Simulation summary

triclinic ordered Ga₀.₂₅Al₀.₇₅P₀.₅As₀.₅ [P1], Al(Ga) (q = 0), 32-atom cell, μ_i = μ_i(pure element) / PET-OMAD-S (machine-learned potential) / formation energy -0.30 eV
cubic BaF₂ [Fm-3m], Pb(Ba), 1 out of 8 / PET-OMat-S (machine-learned potential) / substitution energy 4.46 eV